Calculated properties

At the r2SCAN+U level, trigonal Ta2MoO6 (P-31m, no. 162) shows a single-crystal elastic constant C11 of 367 GPa, a single-crystal elastic constant C12 of 169 GPa, a single-crystal elastic constant C13 of 134 GPa, a single-crystal elastic constant C33 of 209 GPa, a single-crystal elastic constant C44 of 109 GPa and a single-crystal elastic constant C15 of -20.4 GPa. At the r2SCAN level, monoclinic SrMg3(P2O7)2 (P21/c, no. 14) shows a bulk elastic modulus of 94 GPa. At the r2SCAN level, tetragonal Li2YPO (P4/mmm, no. 123) shows a mean atomic volume of 14.6 Å3/atom. At the r2SCAN level, monoclinic V4CrAl (C2/m, no. 12) (remark: metallic, and in good metals electrons carry most of the heat) shows a bulk/shear modulus ratio of 1.54, a longitudinal elastic wave velocity (vl) of 6.22 km s⁻¹, a speed of sound (transverse waves) of 3.67 km s⁻¹, an average sound velocity of 4.07 km s⁻¹, a Debye temperature of 507 K and a κL,min of 1.3 W m-1 K-1. According to r2SCAN+U, triclinic Cr2Ti3Nb(PO4)6 (P1, no. 1) has a P 3p orbital occupancy per atom of 1.0, an occupied P 3p band center relative to the valence band maximum of -7.76 eV, an O 2p orbital occupancy per atom of 5.0 and an occupied O 2p band center relative to the valence band maximum of -5.56 eV. According to r2SCAN, tetragonal SrCaPd5As2 (P4/mmm, no. 123) has a Drude plasma energy ħΩ_p of 4.35 eV, a vF,rms of 6.16 ×10⁵ m/s, a λ × ρ0 of 17.2 ×10⁻¹⁶ Ω m², a smallest principal plasma frequency of 4.22 eV, a largest intraband plasma frequency of 4.41 eV and a ρλ product along the best axis of 16.5 ×10⁻¹⁶ Ω m². According to r2SCAN+rVV10, Ag2BiTe3 (Cmcm) has an interband part of Im ε(ω) at a photon energy of 3 eV of 12 and an interband part of Im ε(ω) at a photon energy of 5 eV of 5.0. According to r2SCAN, tetragonal La2Rh4SnAs3 (P-4m2, no. 115) has a calculated SOC-corrected band gap of 0.00 eV. According to r2SCAN, tetragonal Ti3Ni12Sn (P4/mmm, no. 123) has a Ti 3d orbital occupancy per atom of 2.9, an occupied Ti 3d band center relative to the Fermi level of -2.96 eV, a Ni 3d orbital occupancy per atom of 8.9, an occupied Ni 3d band center relative to the Fermi level of -2.24 eV, a Sn 5s orbital occupancy per atom of 1.5 and an occupied Sn 5s band center relative to the Fermi level of -8.85 eV. At the r2SCAN+rVV10 level, BaAs (P-62m) shows a band gap pressure coefficient of 15.6 meV/GPa, a calculated slope of Eg versus the natural logarithm of volume of -0.59 eV, a calculated volume deformation potential of the minimum direct band gap of 0.61 eV and a bulk modulus under hydrostatic loading of 37.9 GPa. According to r2SCAN, hexagonal TiRhSn (P-62m, no. 189) has a principal component of the electric field gradient at the titanium site of 2.42 ×10²¹ V/m², an electric field gradient asymmetry η at the titanium nucleus of 0.78, an abs(CQ) for Ti of 14.5 MHz, a highest ν_NQR(Ti) of 2.90 MHz, a principal component of the electric field gradient at the tin site of 13.4 ×10²¹ V/m² and an electric field gradient asymmetry η at the tin nucleus of 0.14. At the r2SCAN level, Zr4GeSi3 (Pm) shows a shortest Si–Si bond length of 2.47 Å, a dNN(Ge–Si) of 2.54 Å and a dNN(Zr–Si) of 2.73 Å. At the r2SCAN level, hexagonal ZrPdAl (P-62m, no. 189) shows a Zr-4d N(EF) per eV per Zr atom of 0.52, a Pd-4d N(EF) per eV per Pd atom of 0.12 and an Al-3p N(EF) per eV per Al atom of 0.13. According to r2SCAN, monoclinic La2Ru2B2C (C2/m, no. 12) has an unscreened free-carrier plasma energy ħω_p of 2.83 eV, a minimum unscreened plasma energy over polarizations of 1.78 eV, a lowest plasmon excitation energy of 12.94 eV, a solar absorptivity of the opaque material of 52 %, a light transmittance τv of a 10 nm layer of 31 % and a spectral extent of optical hyperbolicity of 0.00 eV. According to r2SCAN, hexagonal Co12P7 (P-6, no. 174) has a net magnetization of 0.00 μB per atom. According to r2SCAN, tetragonal FePd6Sn (P4/mmm, no. 123) has a principal component of the electric field gradient at the iron site of 0.09 ×10²¹ V/m² and an electric field gradient asymmetry η at the iron nucleus of 0.00.